DFT results

PdWNbZr (Immm)
functional: HSEsol
mean density of states in a window of roughly ±0.2 eV centred on EF: 0.572 states/eV per atom